VCuI2H in #10; PBEsol; volume: 20 Å3/atom